1. ScBaTe3 (space group C2/m, no. 12): PET-OMat-S (machine-learned potential) (remark: doubtful: it relaxed to a cell whose proportions differ from the given one's by over 8%) bulk modulus 24 GPa
2. Tl2FBr (space group R-3m, no. 166), keeping the Cs2FBr lattice: GW (G0W0@r2SCAN) calculated smallest direct gap 4.421 eV
3. Cs3FrI4 (space group Cmmm, no. 65): r²SCAN electron effective mass 0.35 m_e
4. MnFeSrSi2 (space group I-4m2, no. 119): GGA-PBEsol volume 17 Å³/atom